Computed values

* Si (silicon) (space group Fd-3m), (111) cleavage through a layer of substitutional Sb on Si sites, 1.95 Sb atoms/nm² (1 per 4 primitive surface cells), charge-neutral supercell, cleaved between atomic layers 2.36 Å apart: DFT (r2SCAN) cohesive stress at a rigid separation of 2.2 Å 2.17 GPa
* WSi2 (tungsten disilicide) (space group I4/mmm), brittle cleavage parallel to the (110) crystallographic plane, C11b phase, cleavage at an interlayer spacing of 2.27 Å, mixed W/Si termination on both faces: DFT (r2SCAN) cohesive stress at a rigid separation of 1.05 Å 28.7 GPa, cohesive stress at a rigid separation of 1.4 Å 17.9 GPa, cohesive stress at a rigid separation of 1.9 Å 7.25 GPa, cohesive stress at a rigid separation of 2.6 Å 2.52 GPa, cohesive stress at a rigid separation of 3.6 Å 0.66 GPa
* SiO2 (silica) (space group P3121), brittle cleavage parallel to the (0001) crystallographic plane, α-quartz phase, O/O termination, interlayer spacing of 0.54 Å at the cut: DFT (r2SCAN) cohesive stress at a rigid separation of 1.05 Å 38.0 GPa, cohesive stress at a rigid separation of 1.4 Å 22.9 GPa, cohesive stress at a rigid separation of 1.9 Å 9.11 GPa, cohesive stress at a rigid separation of 2.6 Å 2.47 GPa, cohesive stress at a rigid separation of 3.6 Å 0.49 GPa
* Cu (copper) (space group Fm-3m), (111) cleavage through a layer of substitutional Be on Cu sites, 4.52 Be atoms/nm² (1 per 4 primitive surface cells), charge-neutral supercell, cleaved between atomic layers 2.06 Å apart: DFT (r2SCAN) cohesive stress at a rigid separation of 0.25 Å 19.3 GPa, cohesive stress at a rigid separation of 0.45 Å 23.1 GPa, cohesive stress at a rigid separation of 0.49 Å 23.2 GPa, cohesive stress at a rigid separation of 0.65 Å 22.2 GPa, cohesive stress at a rigid separation of 0.9 Å 18.5 GPa, cohesive stress at a rigid separation of 1.4 Å 10.9 GPa
* Co (cobalt) (space group P63/mmc), (0001) cleavage through a layer of substitutional In on Co sites, 4.78 In atoms/nm² (1 per 4 primitive surface cells), charge-neutral supercell, cleaved between atomic layers 1.98 Å apart: DFT (PBEsol) cohesive stress at a rigid separation of 2.2 Å 4.71 GPa
* BaF2 (space group Fm-3m), cleavage on the (110) plane, fluorite-type structure, cut between atomic planes 2.19 Å apart, with Ba and F outermost on both sides: DFT (r2SCAN) cohesive stress at a rigid separation of 1.05 Å 5.75 GPa, cohesive stress at a rigid separation of 1.4 Å 4.06 GPa, cohesive stress at a rigid separation of 1.9 Å 2.33 GPa, cohesive stress at a rigid separation of 2.6 Å 0.99 GPa, cohesive stress at a rigid separation of 3.6 Å 0.31 GPa
* IrAl (space group Pm-3m), brittle cleavage parallel to the (100) crystallographic plane, split across an interplanar gap of 1.50 Å, exposing aluminum on one face and iridium on the opposite face: DFT (r2SCAN) cohesive stress at a rigid separation of 1.05 Å 33.0 GPa, cohesive stress at a rigid separation of 1.4 Å 26.1 GPa, cohesive stress at a rigid separation of 1.9 Å 17.2 GPa, cohesive stress at a rigid separation of 2.6 Å 8.94 GPa, cohesive stress at a rigid separation of 3.6 Å 2.85 GPa
* TaN (space group P-6m2), cleavage on the (11-22) plane, WC-type structure, cut between atomic planes 1.03 Å apart, with Ta and N outermost on both sides: DFT (r2SCAN) cohesive stress at a rigid separation of 0.15 Å 35.5 GPa, cohesive stress at a rigid separation of 0.3 Å 53.3 GPa, cohesive stress at a rigid separation of 0.45 Å 59.6 GPa, cohesive stress at a rigid separation of 0.51 Å 60.0 GPa, cohesive stress at a rigid separation of 0.6 Å 59.1 GPa, cohesive stress at a rigid separation of 0.8 Å 52.4 GPa
* Ru (space group P63/mmc), cleavage on the (11-20) plane, cut between atomic planes 1.35 Å apart: DFT (r2SCAN) (remark: r2SCAN probably overstates the clean faces' magnetism) cohesive stress at a rigid separation of 1.4 Å 25.3 GPa, cohesive stress at a rigid separation of 1.9 Å 15.2 GPa, cohesive stress at a rigid separation of 2.6 Å 7.23 GPa, cohesive stress at a rigid separation of 3.6 Å 2.20 GPa
* RuSi (ruthenium monosilicide) (space group Pm-3m), brittle cleavage parallel to the (100) crystallographic plane, split across an interplanar gap of 1.46 Å, exposing ruthenium on one face and silicon on the opposite face: DFT (r2SCAN) (remark: r2SCAN probably overstates the clean faces' magnetism) cohesive stress at a rigid separation of 0.15 Å 27.4 GPa, cohesive stress at a rigid separation of 0.3 Å 38.8 GPa, cohesive stress at a rigid separation of 0.45 Å 42.3 GPa, cohesive stress at a rigid separation of 0.49 Å 42.6 GPa, cohesive stress at a rigid separation of 0.6 Å 41.7 GPa, cohesive stress at a rigid separation of 0.8 Å 37.7 GPa
* Al (space group Fm-3m), cleavage through a sheet of Mg on Al sites in the (111) plane, 3.63 Mg per nm² or 1 per 4 primitive cells of the plane, neutral cell, cut between atomic planes 2.30 Å apart: DFT (r2SCAN) cohesive stress at a rigid separation of 0.25 Å 10.0 GPa, cohesive stress at a rigid separation of 0.45 Å 12.4 GPa, cohesive stress at a rigid separation of 0.49 Å 12.4 GPa, cohesive stress at a rigid separation of 0.65 Å 11.8 GPa, cohesive stress at a rigid separation of 0.9 Å 9.59 GPa, cohesive stress at a rigid separation of 1.4 Å 5.51 GPa
* Ir (space group Fm-3m), cleavage on the (311) plane, cut between atomic planes 1.16 Å apart: DFT (r2SCAN) cohesive stress at a rigid separation of 0.15 Å 25.4 GPa, cohesive stress at a rigid separation of 0.3 Å 37.5 GPa, cohesive stress at a rigid separation of 0.45 Å 41.4 GPa, cohesive stress at a rigid separation of 0.5 Å 41.5 GPa, cohesive stress at a rigid separation of 0.6 Å 41.0 GPa, cohesive stress at a rigid separation of 0.8 Å 37.9 GPa